## gallium phosphide (P4$_{2}$/mnm)
hybrid DFT (HSE06) results
m$_{h}$* (harmonic average over directions): 0.314 m0
experiment: GaP (F-43m): hole mass = 0.5 m_e (mean value)

## KGdS2 (R-3m)
DFT (r2SCAN) results
m$_{h}$* (harmonic average over directions): 0.529 m0
highest spin moment of any atom: 6.766 μB

## Hf2SiGeO8 (I-4m2), 1 + 1 superlattice
DFT (r2SCAN) results
m$_{h}$* (harmonic average over directions): 2.618 m0

## CsAlAsH (P3m1)
DFT (r2SCAN) results
remark: doubtful
m$_{h}$* (harmonic average over directions): 1.125 m0